DFT results

TPSS predicts that Tl2SbCl in P-6m2 has a theoretical electronic band gap of 0.00 eV.

PBE+SOC gives rock-salt TlBr in Fm-3m a theoretical electronic band gap of 2.01 eV. Experiment gives TlBr (cubic, Pm-3m) a band gap of 2.64 eV (4.2 K).